DFT results

Task: estimate the r2SCAN result for Pb-doped 3C-SiC (F-43m, 7.6×10²⁰ cm⁻³, 1.56% of C sites substituted) (regularly spaced neutral dopants, constrained to the pristine r2SCAN cell, no SO coupling) (remark: not checked against measurements).
Answer: theoretical mean energy of the second-lowest impurity band in the gap relative to the VBM 1.15 eV, theoretical lowest energy of the second-lowest impurity band in the forbidden gap, measured from the valence-band maximum 0.98 eV, theoretical highest energy of the second in-gap impurity band from the bottom above the top of the valence band 1.33 eV, occupation of the second in-gap impurity band counted up from the lowest 100 %, Pb projection of the second impurity band up from the bottom of the gap 31 % and share on Pb's neighbours of the second-lowest impurity band in the gap 20 %

Task: estimate the HSE06 on r2SCAN geometries result for SnO₂ (P42/mnm) doped on the O site at an atomic ratio Se/(Se+O) of 3.12% (1.7×10²¹ cm⁻³) (neutral dopant array, unrelaxed cell (undoped r2SCAN lattice), site symmetry m, SOC off) (remark: not checked against measurements; another form is close in energy, and other methods may prefer it).
Answer: theoretical mean energy of the second-lowest impurity band in the gap relative to the VBM 1.07 eV, theoretical lowest energy of the second-lowest impurity band in the forbidden gap, measured from the valence-band maximum 1.03 eV, theoretical highest energy of the second in-gap impurity band from the bottom above the top of the valence band 1.10 eV, occupation of the second in-gap impurity band counted up from the lowest 100 %, Se projection of the second impurity band up from the bottom of the gap 49 % and share on Se's neighbours of the second-lowest impurity band in the gap 6 %